## gas-phase dissociation PMe2(NiPr2)⁺ → PMe(NiPr2) + CH3⁺
ωB97M-V//ωB97X-D3(BJ) results
remark: not checked against measurements
ΔE_diss(0 K): 5.74 eV

## the gas-phase dissociation YCl3(PMe3)⁺ → YCl2(PMe3) + Cl⁺
ωB97M-V//ωB97X-D3(BJ) results
remark: not checked against measurements
ΔE_diss(0 K): 10.16 eV